At the GGA-PBEsol level, FeMn2TiO6 (R3) (remark: doubtful: differences from other cells or methods may come from unequal k-meshes, smearings or other settings) shows a C44 of 52.54 GPa.
According to SevenNet-l3i5 (machine-learned potential), Sr₂PtO₂F₂ (I4/mmm) has a C44 of 32.30 GPa, a VRH Poisson's ratio of 0.304, a longitudinal sound velocity vl (polycrystalline) of 4.764 km s⁻¹, a transverse wave speed cT in a polycrystalline solid of 2.530 km s⁻¹ and a θD from elastic constants of 336.4 K.
According to MACE-MPA-0 (machine-learned potential), HfCo₂Ni₂Ga₃ (P4̄m2) has a C44 of 77.26 GPa, a VRH Poisson's ratio of 0.356, a longitudinal sound velocity vl (polycrystalline) of 4.815 km s⁻¹, a transverse wave speed cT in a polycrystalline solid of 2.275 km s⁻¹ and a θD from elastic constants of 323.8 K.
According to MACE-MPA-0 (machine-learned potential), LaScOS2 (P4/nmm) has a C44 of 32.05 GPa, a VRH Poisson's ratio of 0.285, a longitudinal sound velocity vl (polycrystalline) of 5.596 km s⁻¹, a transverse wave speed cT in a polycrystalline solid of 3.070 km s⁻¹ and a θD from elastic constants of 372.0 K.